First-principles data

reduced-density amorphous InGaZnO₄ (ρ = 5.24 g cm⁻³), O atom (bonded to 2 In and 1 Ga at 1.83 to 2.13 Å) (the lower in coupling of 2 such), defect-free, quenched sample 1
functional: LAK on r2SCAN geometries
remark: such values missed their lab check; a learned potential made the glass
NQCC C_Q for ¹⁷O: 3.82 MHz